Computed values

AlSeCl in Pnma, gap: HSE06 by the Bethe-Salpeter equation (on r2SCAN's bands) => Bethe-Salpeter binding energy E_b of the first singlet exciton 0.519 eV, energy separation from S_1 to the first bright excitonic state 248 meV, total oscillator strength of the lowest bright exciton 0.89 per nm³, lowest bright exciton oscillator strength for optimally polarised light 2.7 per nm³, singlet–triplet energy gap ΔE_ST 83.8 meV
CaCs₂O₄Sn in Pnma by DD-r2SCANH with spin-orbit coupling => theoretical bandgap 5.97 eV
Ac₂AgBaO₅ in P4/mbm by r²SCAN (remark: the magnetic order is undecided) => maximum magnetic moment on an individual atom 0.41 μ_B, net magnetization 0.00 T, energy of the lowest non-ferromagnetic order relative to the ferromagnetic state -1 meV per magnetic atom
CdCN2 in R-3m by rev-vdW-DF2 => E_form 0.04 eV per atom